Calculations on NiAuIn3 (P2/m) with N12 yield a density of states within about 0.2 eV of the Fermi level of 0.344 states/eV per atom.